Simulation summary

F-43m GaAs(110) on P41212 SiO2(100) by r²SCAN+rVV10 => shortest distance across 1.83 Å
Be(0001) on 4H SiC(10-10) by r²SCAN+rVV10 => shortest distance across 1.84 Å, interface dipole 0.710 eV